[r²SCAN] Ni2Si in Pnma: ρ = 7.56 g/cm^3, energy above the convex hull of competing phases = -44 meV per atom, cohesive energy of the solid = 5.19 eV atom⁻¹, total DOS at the Fermi energy = 0.47 per eV per atom; vs measured: density 7.4 g/cm³ (300 K)
[r²SCAN+rVV10] monoclinic Bi3SbS6 in P21, no. 4: ρ = 6.11 g/cm^3, energy above the convex hull of competing phases = 75 meV per atom, cohesive energy of the solid = 3.23 eV atom⁻¹
[r²SCAN] monoclinic Ba4Ca2NdAgHf8O24 in Pm, no. 6: ρ = 8.10 g/cm^3, energy above the convex hull of competing phases = 53 meV per atom
[r²SCAN+rVV10] tetragonal AgMgBeAlTe4 in I-4, no. 82: ρ = 4.90 g/cm^3, energy above the convex hull of competing phases = 18 meV per atom, cohesive energy of the solid = 3.38 eV atom⁻¹
[r²SCAN] rhombohedral Sc2Zr5B12N in R-3m, no. 166: ρ = 5.53 g/cm^3, energy above the convex hull of competing phases = 16 meV per atom, total DOS at the Fermi energy = 0.13 per eV per atom
[r²SCAN] hexagonal ThNb3O6 in P6322, no. 182: ρ = 7.59 g/cm^3, energy above the convex hull of competing phases = 137 meV per atom, cohesive energy of the solid = 7.06 eV atom⁻¹, total DOS at the Fermi energy = 0.43 per eV per atom
[r²SCAN+rVV10] orthorhombic ThB2C in Cmmm, no. 65: ρ = 8.78 g/cm^3, energy above the convex hull of competing phases = 77 meV per atom, cohesive energy of the solid = 7.16 eV atom⁻¹, total DOS at the Fermi energy = 0.26 per eV per atom
[r²SCAN0] tetragonal NaHoF4 (sodium holmium fluoride) in I4/mcm, no. 140: ρ = 5.73 g/cm^3
[r²SCAN] orthorhombic Y3RhO in Cmcm, no. 63: ρ = 6.30 g/cm^3, energy above the convex hull of competing phases = 82 meV per atom, cohesive energy of the solid = 5.75 eV atom⁻¹, total DOS at the Fermi energy = 0.64 per eV per atom
[r²SCAN] orthorhombic CrB4 (chromium tetraboride) in Immm, no. 71: ρ = 4.30 g/cm^3, energy above the convex hull of competing phases = 9 meV per atom, cohesive energy of the solid = 5.91 eV atom⁻¹, total DOS at the Fermi energy = 0.09 per eV per atom; vs measured: CrB4 (orthorhombic, Pnnm): density 4.25 g/cm³
[r²SCAN] monoclinic Ba2Sr3P3H in C2/m, no. 12: ρ = 4.02 g/cm^3, energy above the convex hull of competing phases = 10 meV per atom, cohesive energy of the solid = 3.61 eV atom⁻¹
[r²SCAN] NaCd9In4 in I4/mcm: ρ = 7.00 g/cm^3, energy above the convex hull of competing phases = 56 meV per atom, cohesive energy of the solid = 1.45 eV atom⁻¹, total DOS at the Fermi energy = 0.35 per eV per atom